Simulation summary

crystal & symmetry & system & functional & result \\
\hline
Ca2Ir2GaSi & P4mm & - & r2SCAN & bulk modulus B$_0$ 77 GPa \\
W$_2$V$_2$S$_5$Te$_3$ & P3m1 & neutral tungsten-site vacancy (next to 6 Te), 36-atom simulation cell, with respect to the elemental phases & rVV10 & defect formation energy 1.66 eV \\